{"formula": "a-In-Zn-O (cation ratio In:Zn = 5:1)", "case": "O atom (bonded to 2 In and 2 Zn; 3.03 Å from the defect) at an O vacancy (charge 0; the missing O was bonded to 4 In; nearest metals In at 1.8 Å, In at 2.0 Å, In at 2.8 Å, In at 2.8 Å and In at 3.7 Å)", "xc": "DFT-r2SCAN", "remark": "such values missed their lab check; a learned potential made the glass; the structure isn't a minimum in HSE06; it may ionize in a larger cell; includes a lasting rearrangement of the glass", "¹⁷O quadrupole coupling constant (C_Q) [MHz]": -1.76, "asymmetry parameter η of the electric field gradient tensor": 0.75}
{"formula": "low-density non-crystalline InGaZnO₄ (mass density 4.75 g/cm³)", "case": "O atom (bonded to 3 In and 1 Ga; 2.63 Å from the defect) at an O vacancy holding one H (charge -1; as H on metal; the missing O was bonded to 3 In; nearest metals In at 2.0 Å, In at 2.2 Å, In at 2.3 Å, Ga at 3.2 Å and Zn at 3.6 Å)", "xc": "LAK on r2SCAN geometries", "remark": "such values missed their lab check; a learned potential made the glass; it may ionize in a larger cell; metals trap two of the electrons, and in HSE06 such forms are almost never as stable as charge +1", "¹⁷O quadrupole coupling constant (C_Q) [MHz]": 0.90}
{"formula": "amorphous In-Ga-Zn oxide (In:Ga:Zn = 1:3:2)", "case": "O atom (bonded to 2 Ga and 1 Zn at 1.84 to 1.96 Å), defect-free, quenched sample 4", "xc": "HSE06 on r2SCAN geometries", "remark": "such values missed their lab check; a learned potential made the glass", "¹⁷O quadrupole coupling constant (C_Q) [MHz]": 5.87}
{"formula": "amorphous In-Ga-Zn-O (In:Ga:Zn = 4:1:1)", "case": "O atom (bonded to 3 In and 1 Zn; 3.47 Å from the defect) at an O vacancy holding two H (charge +2; as one H on metal and a hydroxyl; the missing O was bonded to 3 In and 1 Ga; nearest metals In at 2.2 Å, In at 2.2 Å, In at 2.3 Å, Ga at 2.4 Å and In at 3.1 Å)", "xc": "DFT-r2SCAN", "remark": "such values missed their lab check; a learned potential made the glass", "¹⁷O quadrupole coupling constant (C_Q) [MHz]": 2.91, "asymmetry parameter η of the electric field gradient tensor": 0.62}
{"formula": "amorphous In-Ga-Zn-O (In:Ga:Zn = 2:1:1)", "case": "O atom (bonded to 1 In and 2 Ga at 1.85 to 2.15 Å), defect-free, quenched sample 5", "xc": "r2SCAN with semicore states", "remark": "such values missed their lab check; a learned potential made the glass", "¹⁷O quadrupole coupling constant (C_Q) [MHz]": 6.11}
{"formula": "amorphous In-Ga-Zn oxide (In:Ga:Zn = 5:1:6)", "case": "O atom (bonded to 1 In, 1 Ga and 1 Zn; 3.04 Å from the defect) at interstitial H (charge +1; as a hydroxyl; nearest metals Zn at 2.6 Å, In at 2.7 Å, In at 2.7 Å, In at 2.9 Å and Zn at 2.9 Å)", "xc": "DFT-r2SCAN", "remark": "such values missed their lab check; a learned potential made the glass", "¹⁷O quadrupole coupling constant (C_Q) [MHz]": 4.94, "asymmetry parameter η of the electric field gradient tensor": 0.16}
{"formula": "amorphous In-Ga oxide (In:Ga = 3:1)", "case": "O atom (bonded to 1 In and 2 Ga at 1.81 to 2.24 Å), defect-free, quenched sample 2", "xc": "r2SCAN with semicore states", "remark": "such values missed their lab check; a learned potential made the glass", "¹⁷O quadrupole coupling constant (C_Q) [MHz]": 5.67}
{"formula": "amorphous In-Ga-Zn oxide (In:Ga:Zn = 1:2:1)", "case": "O atom (bonded to 3 Ga; 2.88 Å from the defect) at an O vacancy (charge +2; the missing O was bonded to 1 In and 2 Ga; nearest metals In at 1.8 Å, Ga at 2.1 Å, Ga at 2.9 Å, Zn at 3.2 Å and Ga at 3.3 Å)", "xc": "LAK on r2SCAN geometries", "remark": "such values missed their lab check; a learned potential made the glass", "¹⁷O quadrupole coupling constant (C_Q) [MHz]": 3.14}
{"formula": "amorphous In-Ga-Zn-O (In:Ga:Zn = 1:1:2)", "case": "O atom (bonded to 1 In, 1 Ga and 1 Zn; 2.53 Å from the defect) at an O vacancy (charge 0; the missing O was bonded to 1 In, 1 Ga and 1 Zn; nearest metals Ga at 1.4 Å, In at 1.8 Å, Zn at 2.4 Å, Zn at 3.2 Å and Zn at 3.3 Å)", "xc": "DFT-r2SCAN", "remark": "such values missed their lab check; a learned potential made the glass", "¹⁷O quadrupole coupling constant (C_Q) [MHz]": 5.16, "asymmetry parameter η of the electric field gradient tensor": 0.22}
{"formula": "a-Ga-Zn-O (cation ratio Ga:Zn = 5:1)", "case": "O atom (neighbours Ga at 1.85 Å (which has 4 O), Ga at 1.88 Å (3 O), Zn at 2.18 Å (5 O); 2.71 Å from the defect) at an O vacancy (charge 0; the missing O was bonded to 3 Ga; nearest metals Ga at 1.5 Å, Ga at 1.9 Å, Ga at 2.5 Å, Ga at 3.1 Å and Ga at 3.5 Å)", "xc": "LAK on r2SCAN geometries", "remark": "such values missed their lab check; a learned potential made the glass; the sign means little, as η is near 1", "¹⁷O quadrupole coupling constant (C_Q) [MHz]": -3.53, "asymmetry parameter η of the electric field gradient tensor": 0.99}
{"formula": "In₂O₃ in the amorphous state", "case": "O atom (bonded to 4 In; 3.12 Å from the defect) at an O vacancy (charge +2; the missing O was bonded to 3 In; nearest metals In at 2.4 Å, In at 2.6 Å, In at 2.8 Å, In at 3.8 Å and In at 3.9 Å)", "xc": "LAK on r2SCAN geometries", "remark": "such values missed their lab check; a learned potential made the glass", "¹⁷O quadrupole coupling constant (C_Q) [MHz]": -3.51}
{"formula": "amorphous In-Ga-Zn-O (In:Ga:Zn = 5:1:3)", "case": "O atom (bonded to 1 Ga and 2 Zn; 1.81 Å from the defect) at interstitial H (charge -1; as a hydroxyl; nearest metals Zn at 2.4 Å, Zn at 2.4 Å, In at 2.7 Å, In at 2.7 Å and Ga at 2.7 Å)", "xc": "DFT-r2SCAN", "remark": "such values missed their lab check; a learned potential made the glass; it may ionize in a larger cell; metals trap two of the electrons, and in HSE06 such forms are almost never as stable as charge +1", "¹⁷O quadrupole coupling constant (C_Q) [MHz]": 4.74, "asymmetry parameter η of the electric field gradient tensor": 0.80}
{"formula": "a-In-Zn-O (cation ratio In:Zn = 1:3)", "case": "O atom (bonded to 2 In and 2 Zn; 3.39 Å from the defect) at an O vacancy holding one H (charge -1; as H on metal; the missing O was bonded to 1 In and 3 Zn; nearest metals Zn at 1.5 Å, Zn at 1.8 Å, In at 2.0 Å, Zn at 2.5 Å and Zn at 3.1 Å)", "xc": "DFT-r2SCAN", "remark": "such values missed their lab check; a learned potential made the glass; it may ionize in a larger cell; metals trap two of the electrons, and in HSE06 such forms are almost never as stable as charge +1; the sign means little, as η is near 1", "¹⁷O quadrupole coupling constant (C_Q) [MHz]": 1.94, "asymmetry parameter η of the electric field gradient tensor": 0.98}
{"formula": "amorphous In-Ga-Zn-O (In:Ga:Zn = 4:2:3)", "case": "O atom (bonded to 2 In and 1 Ga at 1.84 to 2.18 Å), defect-free, quenched sample 5", "xc": "LAK on r2SCAN geometries", "remark": "such values missed their lab check; a learned potential made the glass", "¹⁷O quadrupole coupling constant (C_Q) [MHz]": 5.36}
{"formula": "a-In-Ga-O (cation ratio In:Ga = 1:2)", "case": "O atom (bonded to 3 In and 1 Ga; 3.40 Å from the defect) at interstitial H (charge +1; as a hydroxyl; nearest metals Ga at 2.3 Å, In at 2.5 Å, Ga at 2.7 Å, Ga at 2.8 Å and In at 3.1 Å)", "xc": "HSE06 on r2SCAN geometries", "remark": "such values missed their lab check; a learned potential made the glass", "¹⁷O quadrupole coupling constant (C_Q) [MHz]": 1.42}
{"formula": "amorphous In-Ga-Zn-O (In:Ga:Zn = 2:1:2)", "case": "O atom (bonded to 2 In, 1 Ga and 1 Zn; to 1 In, 1 Ga and 2 Zn without the defect; 2.23 Å from the defect) at an O vacancy holding one H (charge -1; as H on metal; the missing O was bonded to 1 In, 1 Ga and 2 Zn; nearest metals Ga at 1.5 Å, In at 1.9 Å, Zn at 2.2 Å, In at 3.0 Å and In at 3.6 Å)", "xc": "DFT-r2SCAN", "remark": "such values missed their lab check; a learned potential made the glass; metals trap two of the electrons, and in HSE06 such forms are almost never as stable as charge +1", "¹⁷O quadrupole coupling constant (C_Q) [MHz]": 2.41, "asymmetry parameter η of the electric field gradient tensor": 0.56}
{"formula": "amorphous In-Ga-Zn-O (In:Ga:Zn = 10:1:1)", "case": "O atom (bonded to 4 In at 2.16 to 2.29 Å), defect-free, quenched sample 2", "xc": "HSE06 on r2SCAN geometries", "remark": "such values missed their lab check; a learned potential made the glass", "¹⁷O quadrupole coupling constant (C_Q) [MHz]": -3.54}
{"formula": "amorphous In-Ga-Zn oxide (In:Ga:Zn = 3:1:2)", "case": "O atom (neighbours Ga at 1.86 Å (which has 4 O), Ga at 1.96 Å (4 O), In at 2.27 Å (5 O), In at 2.57 Å (6 O); 2.08 Å from the defect) at an O vacancy (charge 0; the missing O was bonded to 1 In, 2 Ga and 1 Zn; nearest metals In at 1.7 Å, Ga at 2.0 Å, Zn at 2.1 Å, Ga at 2.2 Å and In at 3.7 Å)", "xc": "HSE06 on r2SCAN geometries", "remark": "such values missed their lab check; a learned potential made the glass; it may ionize in a larger cell", "¹⁷O quadrupole coupling constant (C_Q) [MHz]": 5.29, "asymmetry parameter η of the electric field gradient tensor": 0.16}
{"formula": "amorphous In-Ga-Zn-O (In:Ga:Zn = 2:2:1)", "case": "O atom (bonded to 1 In and 2 Ga; 2.87 Å from the defect) at interstitial H (charge -1; as a hydroxyl; nearest metals Zn at 2.4 Å, In at 2.7 Å, In at 2.8 Å, Ga at 2.9 Å and In at 3.1 Å)", "xc": "DFT-r2SCAN", "remark": "such values missed their lab check; a learned potential made the glass; metals trap two of the electrons, and in HSE06 such forms are almost never as stable as charge +1; the sign means little, as η is near 1", "¹⁷O quadrupole coupling constant (C_Q) [MHz]": 4.96, "asymmetry parameter η of the electric field gradient tensor": 0.98}
{"formula": "a-In-Zn-O (cation ratio In:Zn = 2:1)", "case": "O atom (bonded to 1 In and 3 Zn; 2.45 Å from the defect) at an O vacancy holding two H (charge +2; as one H on metal and a hydroxyl; the missing O was bonded to 2 In and 2 Zn; nearest metals In at 2.0 Å, Zn at 2.1 Å, In at 2.7 Å, Zn at 3.3 Å and Zn at 3.4 Å)", "xc": "LAK on r2SCAN geometries", "remark": "such values missed their lab check; a learned potential made the glass", "¹⁷O quadrupole coupling constant (C_Q) [MHz]": -2.08}
{"formula": "amorphous In-Ga-Zn oxide (In:Ga:Zn = 1:4:1)", "case": "O atom (bonded to 4 Ga at 1.97 to 2.12 Å), defect-free, quenched sample 2", "xc": "HSE06 on r2SCAN geometries", "remark": "such values missed their lab check; a learned potential made the glass", "¹⁷O quadrupole coupling constant (C_Q) [MHz]": 4.16}